## trigonal Fe₇GaAl₄ [P3̄m1]
PET-OMat-S (machine-learned potential) results
shear modulus (Hill average): 58.75 GPa
Young's modulus (Hill average): 151.4 GPa
elastic constant C11: 242.4 GPa
elastic constant C12: 69.22 GPa
elastic constant C13: 44.73 GPa
elastic constant C33: 271.6 GPa